single Au adatom at a type-A step edge (square microfacet) of Ti(0001)
functional: RPBE
energy at the step's foot relative to the terrace: -0.333 eV

H atom adsorbed on Rh(211) at a C precoverage of 5.6 nm⁻², periodic surface cell of 1.07 square nanometres
functional: rev-vdW-DF2
remark: the layer rearranges into a lower form than its reference
net Bader charge on the adsorbate: -0.18 e
work function change on adsorption: 0.04 eV
highest harmonic wavenumber of the adsorbate: 1168 cm-1

amorphous oxide with a metal composition of In:Ga:Zn = 1:2:1, Ga atom (bonded to 4 O; to 5 O without the defect; 2.60 Å from the defect) at an O vacancy (charge +2; the missing O was bonded to 2 Ga and 1 Zn; nearest metals Ga at 1.9 Å, Zn at 2.3 Å, Ga at 2.6 Å, Zn at 3.2 Å and Zn at 3.2 Å)
functional: r²SCAN
remark: such values missed their lab check; a learned potential made the glass; the sign means little, as η is near 1
quadrupole coupling C_Q of ⁷¹Ga: 20.9 MHz
field-gradient asymmetry η: 0.94

reaction IrO(Cp)* → Ir(Cp)* + O* on Ir(100)
functional: harmonic transition-state theory on r²SCAN+rVV10//rev-vdW-DF2
remark: the same calculation in rev-vdW-DF2 missed its lab check on barriers; an adsorbate's ring lies on the surface, and has nearly left its metal
log10 of the forward rate constant in s⁻¹ (200 °C): 7.2
log10 of the forward rate constant in s⁻¹ (300 °C): 8.1
log10 of the forward rate constant in s⁻¹ (400 °C): 8.8

interstitial H in amorphous InGaZnO4 (cooled at 270 K/ps), 168-atom sample no. 7, Fermi level at the conduction band minimum, against ½H2
functional: DD-PBE0
remark: a learned potential made the glass; not checked against measurements; includes a lasting rearrangement of the glass
formation energy at the most stable site (charge -1, as a hydroxyl beside two trapped electrons): -0.04 eV

orthorhombic rhodium silicide (space group Pnma), Al at the Si position
functional: r²SCAN
Bader charge of Al: 2.06 e
magnetic moment of Al: 0 μB
relaxation volume: 1.7 Å³
shortest Al-Rh distance: 2.46 Å
shortest Al-Si distance: 2.67 Å

amorphous oxide with a metal composition of In:Ga:Zn = 1:1:4, In atom (bonded to 4 O at 2.01 to 2.17 Å), no defects, quench #6
functional: HSE06 on r²SCAN geometries
remark: such values missed their lab check, which had only other elements; a learned potential made the glass
quadrupole coupling C_Q of ¹¹⁵In: 297 MHz

bare monoclinic-phase ZrO2 (-111) substrate, O atom (in ClOS; bonded to S, and to Zr of the surface) of reacted SOCl2 (split into ClOS (on O and Zr) and Cl (on Zr)), adsorbed at an areal density of 0.75/nm²
functional: r²SCAN ΔSCF on r²SCAN+rVV10 geometries
remark: not checked against measurements; other products may be lower
core-level O 1s binding-energy shift (relative to O bonded to S in gaseous SOCl2): -1.55 eV
initial-state part of the O 1s shift (relative to O bonded to S in gaseous SOCl2): 0.06 eV
final-state (screening) part of the O 1s shift (relative to O bonded to S in gaseous SOCl2): -1.61 eV